DFT results

With the Boltzmann equation for a metal (r2SCAN, scaled by Ziman's formula, with PBEsol's spin-orbit correction), we obtain for NaSn4Te5 in Immm an electrical resistivity due to phonon scattering at 77 K in the Ziman approximation, using r2SCAN with any correction for spin-orbit interaction of 26.55 uOhm cm.
Calculations on ScNiIrSi3 in I4/mmm with the Boltzmann equation for a metal (r2SCAN, scaled by Ziman's formula, with PBEsol's spin-orbit correction) yield an electrical resistivity due to phonon scattering at 77 K in the Ziman approximation, using r2SCAN with any correction for spin-orbit interaction of 7.15 uOhm cm.
Calculations on Th5As4Te in C2/m with the Boltzmann equation for a metal (r2SCAN, scaled by Ziman's formula, with PBEsol's spin-orbit correction) yield an electrical resistivity due to phonon scattering at 77 K in the Ziman approximation, using r2SCAN with any correction for spin-orbit interaction of 6.80 uOhm cm.
With the Boltzmann equation for a metal (r2SCAN, scaled by Ziman's formula, with PBEsol's spin-orbit correction), we obtain for Hf3ZrBN3 in Pm-3m an electrical resistivity due to phonon scattering at 77 K in the Ziman approximation, using r2SCAN with any correction for spin-orbit interaction of 2.33 uOhm cm.
Calculations on AuInMg in F-43m with the Boltzmann equation for a metal (r2SCAN, scaled by Ziman's formula, with PBEsol's spin-orbit correction) yield an electrical resistivity due to phonon scattering at 77 K in the Ziman approximation, using r2SCAN with any correction for spin-orbit interaction of 1.20 uOhm cm.
Calculations on SrSn4 in Cmcm with the Boltzmann equation for a metal (r2SCAN, scaled by Ziman's formula, with PBEsol's spin-orbit correction) yield an electrical resistivity due to phonon scattering at 77 K in the Ziman approximation, using r2SCAN with any correction for spin-orbit interaction of 11.93 uOhm cm.
With the Boltzmann equation for a metal (r2SCAN, scaled by Ziman's formula, with PBEsol's spin-orbit correction), we obtain for B2NiW2 in Immm an electrical resistivity due to phonon scattering at 77 K in the Ziman approximation, using r2SCAN with any correction for spin-orbit interaction of 4.42 uOhm cm.
Calculations on La2SrTe3 in C2/m (spin-orbit: if heavy) with the Boltzmann equation for a metal (r2SCAN, scaled by Ziman's formula, with PBEsol's spin-orbit correction) yield an electrical resistivity due to phonon scattering at 77 K in the Ziman approximation, using r2SCAN with any correction for spin-orbit interaction of 9.76 uOhm cm.